Q: What does r²SCAN with HSE06 band edges give for Dy on AlAs(001) (remark: this method failed a lab check: a barrier's change between two contacts on one III–V crystal; this method failed a lab check: a barrier's change between two nitrides or other such compounds on Si or Ge; 4f levels left out)?
A: The n-type Schottky barrier height is 0.34 eV and the p-type Schottky barrier height is 1.65 eV.

Q: What does r²SCAN with HSE06 band edges give for the CrB/diamond(110) contact (remark: this method failed its lab check)?
A: The n-type Schottky barrier height is 4.36 eV and the p-type Schottky barrier height is 0.94 eV.

Task: estimate the r²SCAN with HSE06 band edges result for the Ni/BP(001) contact (remark: this method failed a lab check: a barrier's change between two contacts on one III–V crystal; this method failed a lab check: a barrier's change between two nitrides or other such compounds on Si or Ge).
Answer: n-type Schottky barrier height 1.22 eV and p-type Schottky barrier height 0.73 eV

Task: estimate the r²SCAN+rVV10 with HSE06 band edges result for the TaC(100)/cubic CdSe(100) contact (remark: this method failed a lab check: a barrier's change between two metals on one substrate).
Answer: n-type Schottky barrier height -0.30 eV and p-type Schottky barrier height 1.69 eV

Q: What does r²SCAN+rVV10 with HSE06 band edges give for the Y2BiO2(101)/Cs2ZrCl6(100) contact (remark: this method failed a lab check: a barrier's change between two metals on one substrate)?
A: The n-type Schottky barrier height is 0.34 eV and the p-type Schottky barrier height is 4.58 eV.

Task: estimate the r²SCAN+rVV10 with HSE06 band edges result for an Os(0001)/HfSiO4(100) stack.
Answer: n-type Schottky barrier height 3.03 eV

Q: What does r²SCAN with HSE06 band edges give for Pt3In on AlP(001) (remark: this method failed its lab check)?
A: The n-type Schottky barrier height is 0.72 eV and the p-type Schottky barrier height is 1.54 eV.

Q: What does HSE06 hybrid DFT give for B in place of Si at the interface of NiSi(100) on Si(111) (1.3×10¹⁴ per cm²) (remark: a nearly equal site gives another shift; an idealized interface; the same calculation in r2SCAN failed its lab check)?
A: The electron injection barrier at the contact is 0.54 eV and the Φ_Bp is 0.61 eV.

Task: estimate the r²SCAN with HSE06 band edges result for the Mo3Ge/Si(110) contact.
Answer: n-type Schottky barrier height 0.53 eV and p-type Schottky barrier height 0.58 eV

Task: estimate the r²SCAN+rVV10 with HSE06 band edges result for P213 PtAl(100) on F-43m AlP(100) (remark: this method failed a lab check: a barrier's change between two metals on one substrate).
Answer: n-type Schottky barrier height 1.01 eV and p-type Schottky barrier height 1.25 eV

Q: What does r²SCAN+rVV10 with HSE06 band edges give for the Pd4Se(001)/BaO2(001) contact (remark: this method failed a lab check: a barrier's change between two metals on one substrate)?
A: The n-type Schottky barrier height is 1.90 eV and the p-type Schottky barrier height is 1.96 eV.

Q: What does r²SCAN+rVV10 with HSE06 band edges give for the TiRu(100)/KPrTe2(10-14) contact (remark: this method failed a lab check: a barrier's change between two metals on one substrate; 4f levels left out)?
A: The n-type Schottky barrier height is 0.45 eV and the p-type Schottky barrier height is 1.15 eV.

Q: What does r²SCAN with HSE06 band edges give for the TaNi3/diamond(111) contact (remark: this method failed its lab check)?
A: The n-type Schottky barrier height is 4.50 eV and the p-type Schottky barrier height is 0.80 eV.

Task: estimate the r²SCAN+rVV10 with HSE06 band edges result for the CrB(010)/AlInAs2(001) [zincblende (100)] contact (remark: this method failed a lab check: a barrier's change between two metals on one substrate).
Answer: n-type Schottky barrier height 0.71 eV and p-type Schottky barrier height 0.69 eV

Task: estimate the HSE06 hybrid DFT result for Ga in place of Si at the interface of Sc3Si5(11-20) on Si(001) (1.12×10¹⁴ per cm²) (remark: a lone dopant may differ; an idealized interface; the same calculation in r2SCAN failed its lab check).
Answer: electron injection barrier at the contact 0.30 eV and Φ_Bp 0.85 eV

Q: What does r²SCAN with HSE06 band edges give for the ScSi/InGaP2(110) contact (remark: this method failed a lab check: a barrier's change between two contacts on one III–V crystal; this method failed a lab check: a barrier's change between two nitrides or other such compounds on Si or Ge)?
A: The n-type Schottky barrier height is 0.65 eV and the p-type Schottky barrier height is 1.08 eV.